Crystal; Theory; Remark; Result
Ni/1T-HfSe2 monolayer (single adatom); r²SCAN+rVV10; -; "shortest interatomic distance to Se at the equilibrium adsorption site (lowest in energy) 2.28 Å; Δz from the clean surface's topmost atom, at the most stable binding site 0.18 Å; Bader charge at the lowest-energy site 0.02 e; abs(m_s) of the adatom from Hirshfeld partitioning, lowest-energy adsorption site 0.00 μ_B"
a single C adatom on monolayer 1T-PtSe2; r²SCAN+rVV10; -; "shortest adatom–Se bond length at the saddle point of the hop with the lowest activation energy 1.93 Å; z_TS − z_top(clean) for the lowest-barrier hop 1.06 Å; Bader partial charge at the lowest-barrier hop's transition state -0.41 e; unsigned Hirshfeld spin moment of the adatom in the transition state for the easiest hop 0.88 μ_B"
isolated Nb adatom on single-layer WSe2; r²SCAN+rVV10; "the adatom is metastable, as it's lower once it enters or rearranges the surface; the program warned about an electronic state"; "shortest interatomic distance to Se at the equilibrium adsorption site (lowest in energy) 2.54 Å; Δz from the clean surface's topmost atom, at the most stable binding site 1.59 Å; Bader charge at the lowest-energy site 0.77 e; abs(m_s) of the adatom from Hirshfeld partitioning, lowest-energy adsorption site 3.13 μ_B"
a single P adatom on monolayer MoSe2; r²SCAN+rVV10; -; "shortest adatom–Se bond length at the saddle point of the hop with the lowest activation energy 2.33 Å; z_TS − z_top(clean) for the lowest-barrier hop 1.77 Å; Bader partial charge at the lowest-barrier hop's transition state 0.06 e; unsigned Hirshfeld spin moment of the adatom in the transition state for the easiest hop 0.28 μ_B"